DFT results

3R-MoS2 (R3m), +0.8% uniaxial strain along [11-20]
functional: DFT-LDA
remark: doubtful
CBM effective mass: 0.61 m0
expt.: MoS2 (P63/mmc): electron mass 0.85 m_e (approximate, electron-doped surface layer, density of order 1e13 cm-2, ARPES)